Calculated properties

| compound | space group | functional | energy separation between the two highest valence bands [eV] |
|---|---|---|---|
| monoclinic BaMo2O4(PO4)2 | P2_1/c, monoclinic | r2SCAN | 0.00 |